Computed values

Al, (0001) surface slab, t ≈ 12 Å, outermost Al atoms replaced with In by DFT-PBE → density of states N(E) averaged over approximately EF ± 0.2 eV 0.472 states/eV per atom
Pd2GaSb (Pmn21), (100) surface, 7.4 Å film by DFT-PBE → density of states N(E) averaged over approximately EF ± 0.2 eV 0.445 states/eV per atom
NiPS3 (No. 12), nanosheet, layer count 1 by DFT (LDA) (remark: not the ground state; doubtful) → density of states N(E) averaged over approximately EF ± 0.2 eV 0.551 states/eV per atom, spin polarisation near the Fermi level 2.20 %
BaMn2Sb2 (I4/mmm), (101) surface, 4.2 Å film by DFT-PBE (remark: not the ground state) → density of states N(E) averaged over approximately EF ± 0.2 eV 0.789 states/eV per atom, spin polarisation near the Fermi level -26.68 %, largest local magnetic moment (spin contribution) 3.276 μB